| formula | space group | method | result |
|---|---|---|---|
| Ti$_4$Mn$_3$Co | Pmmm | r2SCAN | Bader volume averaged over Ti sites 10.4 Å^3; Bader volume averaged over Mn sites 16.9 Å^3; Bader volume averaged over Co sites 17.3 Å^3 |
| Mg17PdZn11 | Cm | r2SCAN | Bader volume averaged over Mg sites 7.7 Å^3; Bader volume averaged over Pd sites 40.6 Å^3; Bader volume averaged over Zn sites 32.0 Å^3 |